formula  space group  theory  result
Ni2Y2La  Cmmm, #65  r2SCAN  formation energy -0.3 eV per atom
Al2Li  I41/amd, #141  r2SCAN, for the best-conducting or the mean polarisation  energy of the lowest plasmon for the best-conducting or the mean polarisation 14.35 eV
ReKP2  P63/mmc, #194  HSE06, on the structure from r2SCAN+rVV10  electronic permittivity in HSE06 11.71
CuNaO  I4/mmm, #139  HSE06  calculated least direct gap 2.81 eV